Task: estimate the r²SCAN+rVV10 with HSE06 band edges result for Im-3m Nb(110) on I41/amd Mg2NF(001), fit 4 (remark: this method failed a lab check: a barrier's change between two metals on one substrate).
Answer: Schottky barrier Φ_n 1.21 eV and Schottky barrier Φ_p 2.46 eV